Computed values

| compound | symmetry | functional | volume [Å³/atom] |
|---|---|---|---|
| ordered Rb₀.₅K₀.₅Cu₂Si | P6̄m2 | DFT-r2SCAN | 22 |
| NaRbSeO₃ | P3̄m1 | r2SCAN+rVV10 | 16 |
| ThAl₂CaO₆ | P2₁/m | DFT-r2SCAN | 11 |
| Rb₂SrTe₂O₆ | R3̄ | DFT-r2SCAN | 21 |
| AlCaLiN₂ | P2₁/c | DFT-r2SCAN | 11 |
| ordered Sr₀.₇₅Ca₀.₂₅Tl₃ | Im3̄m | DFT-r2SCAN | 30 |
| CuCsS | Cmcm | DFT-HSE06 | 39 |
| InCu₂Ba | R3̄m | DFT-PBEsol | 24 |